DFT results

RbMg4Mn6O15 in Im-3m, (100) surface, ending in 4 O over Mg4Mn2 / r2SCAN / work function 4.90 eV
O9 V2 Zn4 in P21, #4, O self-interstitial (O_i) / r2SCAN with HSE06 band edges / transition level above valence band (+1/0) 0.80 eV / transition level below conduction band (+1/0) 3.19 eV / transition level above valence band (0/-1) 2.30 eV / transition level below conduction band (0/-1) 1.70 eV / transition level above valence band (-1/-2) 2.30 eV / transition level below conduction band (-1/-2) 1.69 eV
Se1 Te2 Zn3(101) surface in Cc, #9, Zn termination above ZnTe2Se, from the bulk band edges / HSE06 / ionization potential 5.77 eV
Ca2 P2 Se6 in P21/c, #14, neutral P monovacancy (VP), P-rich chemical potentials / r2SCAN / unrelaxed formation energy 5.41 eV / change of net moment 1 μB
Cr1 Mn4 V3(100) surface in P4/mmm, #123, 4 Mn termination above V3Cr / r2SCAN / work function 3.69 eV
orthorhombic perovskite potassium calcium trifluoride, La atom occupying a Ca lattice site (LaCa), defect formation energy minimized over growth conditions / r2SCAN with HSE06 band edges / formation energy with Fermi level at valence band top (charge +1) -6.42 eV / formation energy with Fermi level at valence band top (charge 0) 1.68 eV / formation energy with Fermi level at valence band top (charge -1) 10.48 eV
Na4P4O8N4H4·2H2O(100) surface in C2/c, #15, half a plane of Na2H2 termination above O, from the bulk band edges / r2SCAN / ionization potential 5.93 eV
Ba2 O6 Ti1 Zr1(210) surface in Fm-3m, #225, half a plane of Ba2O2 termination above ZrTiO4, from the bulk band edges / HSE06 / electron affinity 2.01 eV
La1 Sb6 Y5(010) surface in C2/m, #12, Y2Sb2 termination above LaYSb2 / r2SCAN+rVV10 / tensile surface stress averaged over directions 1.0 N/m
B4 Cr1 Sm1(211) surface in Pbam, #55, 2 B termination above SmCrB2 / r2SCAN / surface energy 2.42 J/m²
antiperovskite Mg3SbN(210) surface, half a plane of MgSb termination above Mg2N / r2SCAN / outer atoms move out from slab middle (Mg) -0.34 Å / outer atoms move out from slab middle (Sb) 0.08 Å
As1 Ga1 S1 Zn1 in R3m, #160, Zn monovacancy (VZn) / DD-RSH-CAM (remark: further charges may be stable) / transition level above valence band (-1/-2) 0.68 eV / transition level below conduction band (-1/-2) 1.51 eV